Simulation summary

An O atom (bonded to 2 In and 1 Ga; to 3 In without the defect; 2.16 Å from the defect) at an O vacancy (charge +2; the missing O was bonded to 1 In, 1 Ga and 1 Zn; nearest metals Ga at 1.8 Å, Zn at 1.8 Å, In at 2.2 Å, Zn at 2.8 Å and Zn at 3.3 Å) in amorphous InGaZnO4 of low density (5.53 g/cm³) was studied in r²SCAN (remark: such values missed their lab check; a learned potential made the glass), where its ¹⁷O quadrupole coupling constant (C_Q) equals 6.83 MHz and its EFG asymmetry parameter η equals 0.65.

the elementary step CH₃CH₂CH₂* + * → CH₃CHCH₂* + H* on Co(0001) was studied in optB88-vdW//rev-vdW-DF2 (remark: not checked against measurements), where its energy change of the surface reaction, each species adsorbed on its own equals -0.33 eV.

A C atom (in CH4InO; bonded to 3 H and In) of the adsorbed product of the step O-InMe2* + H2O → O-InMe(OH)* + CH4 (earlier: InMe3 binds at O-H and loses Me as CH4) on hydroxylated wurtzite ZnO(0001) (5.6 bridging OH/nm²) (adsorbate coverage of 0.92 per nm²) was studied in PBEsol ΔSCF on r²SCAN+rVV10 geometries (remark: its lab check passed, but had no case like this; the slab has an unscreened polarization field; the slab's own field lowers the top's lines by roughly 0.2 eV against the substrate's; the product may have lower forms), where its carbon 1s ionisation energy referred to the adsorbate-free surface's vacuum level after calibration against a single measured line equals 287.78 eV.

A surface O atom (bonded to Si, and to Si of the adsorbate; 0.4 Å below the adsorbate-free surface's top heavy atom) beside the adsorbed product of the step O-H* + SiMe3(NC4H8) → O-SiMe2(NC4H8)* + CH4 on non-crystalline SiO₂ carrying 4.1 OH per nm² of surface (adsorbate coverage of 0.69 per nm²) was studied in HSE06 ΔSCF on r²SCAN+rVV10 geometries (remark: its lab check passed, but had no case like this; one small patch, and a learned potential made the glass; the surface is metastable, as it has a lower form; the product may have lower forms), where its oxygen 1s ionisation energy referred to the adsorbate-free surface's vacuum level after calibration against a single measured line equals 537.77 eV and its O 1s relative binding energy (substrate line set to zero) equals -0.40 eV.